First-principles data

crystal	space group	system	theory	remark	result	measured
ScRh2NiC	P4/mmm	-	r2SCAN meta-GGA	-	average DOS within approximately ±0.4 eV of the Fermi level 0.587 states/eV per atom	-
B2 CoFe	Pm-3m	-	OFR2	-	average DOS within approximately ±0.4 eV of the Fermi level 0.689 states/eV per atom; spin polarization around the Fermi energy -57.87 %; largest local magnetic moment (spin contribution) 2.807 μB	ordered moment 3.05 μB (ordered CsCl type, for Fe, approximate)
WRh2Cu	I4/mmm	-	DFT (PBEsol)	-	average DOS within approximately ±0.4 eV of the Fermi level 0.495 states/eV per atom	-
zinc silicon diphosphide (ZnSiP2)	No. 160	-	BEEF-vdW	-	average DOS within approximately ±0.4 eV of the Fermi level 0.135 states/eV per atom	-
Li2Au2Ni	No. 59	2/2 superlattice	DFT (PBEsol)	doubtful: the average over energy may be far from the value at the Fermi level itself, and can even change the other way	average DOS within approximately ±0.4 eV of the Fermi level 0.640 states/eV per atom	-
3R-tantalum(IV) selenide	No. 160	-	DFT-LDA	-	average DOS within approximately ±0.4 eV of the Fermi level 0.654 states/eV per atom	-
Ti4CrWAl2Ga2	P2/m	2 + 2 superlattice	DFT-LDA	-	average DOS within approximately ±0.4 eV of the Fermi level 0.724 states/eV per atom; spin polarization around the Fermi energy -16.00 %; largest local magnetic moment (spin contribution) 2.600 μB	-
HfTaW2Si2	Fmm2	-	DFT (PBEsol)	-	average DOS within approximately ±0.4 eV of the Fermi level 0.664 states/eV per atom	-